compound, space group, theory, magnetic moment [μ_B/atom]
monoclinic Ni2Cu, P2/m, DFT (PBEsol), 0.28
cubic MnCo7, Fm-3m, WC, 1.48